L12 Pt3Ag (Pm-3m), Ga substituting for Pt, 16.7% Ga by r²SCAN => density of states within about 0.4 eV of the Fermi level 0.526 states/eV per atom
Pt4MgCa2Ge3 (No. 21) by HISS => density of states within about 0.4 eV of the Fermi level 0.370 states/eV per atom
Zn3AgLa4 (No. 123), Y_La (next to 4 Ag, 6 La and 4 Zn), substituted fraction x = 1/16 by HSE => density of states within about 0.4 eV of the Fermi level 0.770 states/eV per atom
(11-20) MoNbN2 surface (No. 194), t_film = 5.8 Å by r²SCAN => work function 3.71 eV